We ran r2SCAN+rVV10 on C10H18CaCl2N2O4 (space group No. 14) and found that its 11 component of the elastic stiffness tensor in Voigt notation is 33.6 GPa, its 12 component of the elastic stiffness tensor in Voigt notation is 10.9 GPa, its 13 component of the elastic stiffness tensor in Voigt notation is 14.9 GPa, its 22 component of the elastic stiffness tensor in Voigt notation is 45.5 GPa, its 23 component of the elastic stiffness tensor in Voigt notation is 15.1 GPa and its 33 component of the elastic stiffness tensor in Voigt notation is 35.1 GPa.
We ran r2SCAN+U on dolomite-type MnSn(BO3)2 and found that its 15 component of the elastic stiffness tensor in Voigt notation is 2.8 GPa.
We ran DFT-r2SCAN on PdAl2 (space group No. 62) and found that its 44 component of the elastic stiffness tensor in Voigt notation is 72.2 GPa, its 55 component of the elastic stiffness tensor in Voigt notation is 48.8 GPa and its 66 component of the elastic stiffness tensor in Voigt notation is 57.5 GPa.
We ran DFT-r2SCAN on MgNbPd4 (space group C2/m) and found that its 46 component of the elastic stiffness tensor in Voigt notation is -18.4 GPa.